Simulation summary

[PBE+D3] BiSbSTe2 (space group R3m), sheet, 3 layers (remark: doubtful): work function = 5.84 eV
[PBEsol] (101) B₂C₂Y surface (space group No. 127), 7.3 Å film: work function = 3.48 eV